Calculated properties

Ir(111) slab with a p(2×2) array of O adatoms in threefold fcc positions (¼ monolayer), Al atom (in CH3AlCl; bonded to Cl and C, and to O and 2 Ir of the surface) of reacted AlMe2Cl (split into CH3AlCl (on Ir and O) and CH3 (on O)), surface coverage 0.98 nm⁻² by r²SCAN+rVV10 (remark: other products may be lower) -> aluminum–chlorine bond length 2.11 angstrom, aluminum–carbon bond length 2.17 angstrom, Al(adsorbate)-O(surface) bond distance 1.78 angstrom, shortest Al(adsorbate)–Ir(surface) bond length 2.45 angstrom, longest Al–Ir bond length to the surface 2.62 angstrom, height z (z = 0 at the top heavy atom of the adsorbate-free surface) 0.9 angstrom